HSE06 with spin–orbit coupling run on orthorhombic zirconium(IV) nitride, n-type conduction finished: Seebeck coefficient at 600 K (doping 1e+18 per cm³) = -696 μV/K, Seebeck coefficient at 600 K (doping 1e+19 per cm³) = -498 μV/K, Seebeck coefficient at 600 K (doping 1e+20 per cm³) = -299 μV/K, Seebeck coefficient at 600 K (doping 1e+21 per cm³) = -93 μV/K
hybrid DFT (HSE06) run on Li2(OH)I (Pnma) finished: electronic permittivity = 2.65, refractive index = 1.63, birefringence = 0.058, reflectance below the gap = 0.057, electronic polarisability = 8.09 Å³ per formula unit
DFT (r2SCAN) run on Ba3CaPdO6 (R-3c), T = 600 K finished: lattice thermal conductivity within one 100 nm grain (a) = 1.7 W/(m K), lattice thermal conductivity within one 100 nm grain (b) = 1.7 W/(m K), lattice thermal conductivity within one 100 nm grain (c) = 3.0 W/(m K)
DFT (r2SCAN) run on Hf2Ni2InSb (I-42d) finished: hole Frohlich coupling = 0.234, hole polaron binding = 7.0 meV, hole polaron mass = 0.91 m_e, mean longitudinal polar phonon = 30 meV